DFT results

rutile SnO2 in P42/mnm, Ga on Sn's site next to interstitial H, charge 0, Cs symmetry, local vibrational mode: the highest of 4, mainly a stretch of O-H
functional: PBEsol at r2SCAN's lattice
harmonic wavenumber: 3183 cm-1